First-principles data

Task: estimate the r2SCAN+rVV10 result for the etch step (*Si)2(*SiH)Si• + HBr(g) → (*Si)2(*SiH)SiBr + H(g) (the dangling bond taking Br from HBr) on H/Si(100)-(2×1) with H-Si-Si-H dimers (1.18 nm² supercell) (remark: its k-points omit Γ, so the gap may be too wide).
Answer: highest occupied level of the slab (before the step, relative to vacuum) -5.10 eV, lowest unoccupied level of the slab (before the step, relative to vacuum) -3.97 eV and highest occupied level of the slab (after the step, with any gaseous product gone, relative to vacuum) -5.46 eV

Q: What does r2SCAN+rVV10 give for the etch step (*Ge)GeH3 → *GeH + GeH2(g) (GeH2 leaving) on (111) surface of germanium with every outermost atom terminated by a single hydrogen atom (1.25 nm² supercell) (remark: its k-points omit Γ, so the gap may be too wide)?
A: The highest occupied level of the slab (before the step, relative to vacuum) is -4.68 eV, the lowest unoccupied level of the slab (before the step, relative to vacuum) is -3.19 eV, the highest occupied level of the slab (after the step, with any gaseous product gone, relative to vacuum) is -4.69 eV and the lowest unoccupied level of the slab (after the step, with any gaseous product gone, relative to vacuum) is -3.20 eV.

Q: What does r2SCAN+rVV10 give for the reaction O-H* + PCl3 → O-PCl2* + HCl (first ligand exchange) on hydroxylated α-Al2O3 (0001) with a bridging OH density of 15.3 nm⁻² (1.37 nm² surface cell)?
A: The highest occupied level of the slab (before the step, relative to vacuum) is -5.57 eV, the lowest unoccupied level of the slab (before the step, relative to vacuum) is -0.60 eV, the highest occupied level of the slab (after the step, with any gaseous product gone, relative to vacuum) is -6.35 eV and the lowest unoccupied level of the slab (after the step, with any gaseous product gone, relative to vacuum) is -1.84 eV.

Task: estimate the r2SCAN+rVV10 result for the etch step (*O)SiF3 + HF(g) + HF(g) → *OH + HF(g) + SiF4(g) (HF breaking the last Si-O back bond, with a second HF as the proton's relay; once the site has reacted with 2 HF) on amorphous SiO2 with a free OH density of 1.4 nm⁻² (initial d(Si-F) = 1.56, 1.57, 1.58 Å and d(Si-O) = 1.59 Å at the reacting Si, 1.59 Å bond broken, cell area 1.45 nm²) (remark: one patch of a glass that a learned potential made; one site of one small amorphous model; the surface is metastable, as it has a lower form).
Answer: highest occupied level of the slab (after the step, with any gaseous product gone, relative to vacuum) -7.82 eV, lowest unoccupied level of the slab (after the step, with any gaseous product gone, relative to vacuum) -1.88 eV and change in the cell's outward dipole (after the step, with any gaseous product gone, from the surface before the step) 0.45 e Å

Q: What does r2SCAN+rVV10 give for the etch step CHF3(g) → CHF (on 1 N) + 2 F (each on 1 Si), with the surface's Si-N parted, and Si-N and Si-N formed (CHF3 breaking its C-F bond) on adsorbate-free β-Si3N4(0001) (1.50 nm² supercell) (remark: the surface is metastable, as it has a lower form)?
A: The highest occupied level of the slab (before the step, relative to vacuum) is -6.21 eV, the lowest unoccupied level of the slab (before the step, relative to vacuum) is -3.33 eV, the change in the cell's outward dipole (at the transition state, from the surface before the step) is 0.53 e Å and the Hirshfeld charge of the reacting Si atom (at the transition state) is 0.45 e.

Q: What does r2SCAN+rVV10 give for the etch step (*C)3CH + HCl(g) → (*C)2CHCl + *CH (HCl breaking the C-C back bond) on diamond(111), with one H on each top C atom (0.88 nm² cell) (remark: its k-points omit Γ, so the gap may be too wide)?
A: The highest occupied level of the slab (before the step, relative to vacuum) is -3.98 eV and the lowest unoccupied level of the slab (before the step, relative to vacuum) is -0.59 eV.

Q: What does r2SCAN+rVV10 give for the reaction N2H4(g) + H* → N2H3* + H2(g) (exchange with a surface group; the molecule's H atom bonds to the surface group's H atom, and the rest of the molecule stays on the surface) at a surface Al atom on otherwise clean AlN(10-10) (1.23 nm² cell) (remark: its k-points omit Γ, so the gap may be too wide)?
A: The highest occupied level of the slab (before the step, relative to vacuum) is -5.87 eV, the lowest unoccupied level of the slab (before the step, relative to vacuum) is -2.54 eV, the highest occupied level of the slab (after the step, with any gaseous product gone, relative to vacuum) is -5.10 eV and the lowest unoccupied level of the slab (after the step, with any gaseous product gone, relative to vacuum) is -2.08 eV.

Task: estimate the r2SCAN+rVV10 result for the reaction SbH3(g) → SbH2* + H* (dissociative adsorption; SbH2 goes to the Ga atom and H to the P atom) at two bonded surface atoms (bare Ga and bare P) on adsorbate-free GaP(110) (1.25 nm² surface cell) (remark: its k-points omit Γ, so the gap may be too wide).
Answer: highest occupied level of the slab (before the step, relative to vacuum) -5.79 eV and lowest unoccupied level of the slab (before the step, relative to vacuum) -3.92 eV

Task: estimate the r2SCAN+rVV10 result for the etch step *InCl + HCl(g) → *InCl-Cl + H (on 1 As), where Cl is shared with In (HCl splitting its H-Cl bond; once the site has reacted with 1 HCl) on clean (110) facet of InAs (1.57 nm² supercell) (remark: its k-points omit Γ, so the gap may be too wide).
Answer: highest occupied level of the slab (before the step, relative to vacuum) -5.68 eV and lowest unoccupied level of the slab (before the step, relative to vacuum) -3.97 eV

Q: What does r2SCAN+rVV10 give for the reaction SbH3(g) → SbH2* + H* (dissociative adsorption; SbH2 goes to the In atom and H to the P atom) at the two atoms of one dimer (bare In and bare P) on clean InP(001)-2×4 with heterodimers (2.77 nm² surface cell) (remark: its k-points omit Γ, so the gap may be too wide)?
A: The highest occupied level of the slab (before the step, relative to vacuum) is -4.67 eV and the lowest unoccupied level of the slab (before the step, relative to vacuum) is -3.30 eV.

Task: estimate the HSE06-D3(BJ)//r2SCAN+rVV10 result for the HfF4(-111) surface (surface unit cell of 1.78 nm²).
Answer: highest occupied level of the slab (relative to vacuum) -11.70 eV and lowest unoccupied level of the slab (relative to vacuum) -4.09 eV

Q: What does r2SCAN+rVV10 give for the reaction O-H* + O-Mg(OH)* → (O)2Mg* + H2O (condensation; following O-H* + MgCp2 → O-Mg(C5H5)* + CpH and then O-Mg(C5H5)* + H2O → O-Mg(OH)* + CpH; the grafted Mg is bonded to one O and two OH of the surface) on hydroxylated MgO(111), with 13.1 bridging OH per nm² (0.91 nm² cell)?
A: The highest occupied level of the slab (before the step, relative to vacuum) is -5.06 eV and the lowest unoccupied level of the slab (before the step, relative to vacuum) is -1.82 eV.

Task: estimate the r2SCAN+rVV10 result for the etch step F2(g) → F (on 2 La and 1 O) + F (on 3 La), with the surface's La-O formed (F2 breaking its F-F bond) on adsorbate-free hexagonal La2O3(0001) (1.20 nm² supercell).
Answer: highest occupied level of the slab (before the step, relative to vacuum) -5.80 eV, lowest unoccupied level of the slab (before the step, relative to vacuum) -1.34 eV and change in the cell's outward dipole (with the products adsorbed, from the surface before the step) -0.11 e Å

Task: estimate the r2SCAN+rVV10 result for the etch step (*O)SiF3 + HF(g) → *OH + SiF4(g) (HF breaking the last Si-O back bond, with a neighbouring group of the surface as the proton's relay; once the site has reacted with 2 HF; the site also has a dative bond to *NH2) on amorphous Si2N2O surface with 1.7 NH2/nm², 3.4 OH/nm² and 3.4 NH/nm² (the Si atom with initial neighbours F 1.64 Å, F 1.64 Å, F 1.67 Å, N 1.74 Å, O 1.77 Å, cleaving its 1.77 Å bond, 1.18 nm² slab cell) (remark: one patch of a glass that a learned potential made; one site of one small amorphous model; the reference surface relaxed to a lower form; the surface is metastable, as it has a lower form).
Answer: highest occupied level of the slab (before the step, relative to vacuum) -6.07 eV and lowest unoccupied level of the slab (before the step, relative to vacuum) -1.61 eV

Task: estimate the r2SCAN+rVV10 result for the reaction N-H* + ZnEt2 → N-ZnEt* + C2H6 (first ligand exchange) on aminated monoclinic HfO2(001), with 3.8 bridging NH2 and 3.8 bridging OH per nm² (1.06 nm² surface cell).
Answer: highest occupied level of the slab (after the step, with any gaseous product gone, relative to vacuum) -5.96 eV, lowest unoccupied level of the slab (after the step, with any gaseous product gone, relative to vacuum) -2.06 eV and change in the cell's outward dipole (after the step, with any gaseous product gone, from the surface before the step) -0.15 e Å